DFT-r2SCAN run on Pt5Ni [P4/mmm, tetragonal], spins alternating (110) planes finished: density of states within about 0.4 eV of the Fermi level = 1.267 states/eV per atom, largest spin moment on one atom = 0.996 μB
DFT-HSE06 run on Ba5Hf4O13 [I4/mmm], -1% uniaxial strain along [001] finished: theoretical smallest direct gap = 5.276 eV
DFT-PBEsol run on ScMnGe [P4/nmm, tetragonal] finished: Poisson's ratio (Hill average) = 0.265, longitudinal speed of sound in a polycrystal = 5.871 km/s, transverse speed of sound in a polycrystal = 3.320 km/s, elastic Debye temperature = 435.8 K
DFT-HSE06 run on Mo2S2SeTe, sheet, +1.6% biaxial strain in its plane finished: mean distance to the nearest neighbour = 2.465 Å, height between the outermost atoms = 3.463 Å, shortest distance from Te to its first shell of neighbours = 2.695 Å, longest distance from Te to its first shell of neighbours = 2.702 Å
PET-OMat-S (machine-learned potential) run on Ta2FeIr3 [Cmmm, orthorhombic] finished: bulk modulus = 274 GPa
HSE06+BSE run on SrSnP2O8 [C2/m] finished: binding energy of the lowest direct exciton = 1.273 eV, refractive index at 589 nm with excitons = 1.715
DFT-PBEsol run on SrCaTe4 [P4/nbm, tetragonal] (remark: doubtful: the gap is so narrow that the bands may be crossed or inverted) finished: theoretical smallest direct gap = 0.930 eV
r²SCAN+SOC run on Sr2IrPt3In4 [P-4m2, tetragonal], on the lattice of Sr2IrPt3Al4 (remark: doubtful) finished: density of states within about 0.2 eV of the Fermi level = 0.366 states/eV per atom